First-principles data

crystal; space group; theory; remark; total magnetic moment per atom [μB/atom]
Co2Ni5; C2/m; r²SCAN; -; 1.05
Ti4AlC3; P63/mmc; r²SCAN; -; 0.00
Mn23B6; Fm-3m; r²SCAN; the magnetic order is undecided; 0.23
AlVMoO7; Pnma; r2SCAN+U; -; 0.00